DFT results

According to r2SCAN+rVV10, the reaction La-O + H2S → La-SH + H-O of one molecule with one La-O bond in amorphous La2Si2O7 (at one 2.64 Å bond picked for a low transition state and for a low product, with the attacked La bonded to 9 O, and the leaving O to 3 La at angles of 95° and 138° to the bond, in the product) (remark: a learned potential made the glass; other bonds change too; the attacked bond doesn't fully break) has a La–O distance (attacked atom to leaving atom) of 3.02 Å, a La···S separation of the attacked centre and the guest molecule's S of 3.35 Å, a distance d(S–H) between the molecule's S and the H being transferred of 2.88 Å and an O(leaving)–H(transferred) distance of 0.97 Å.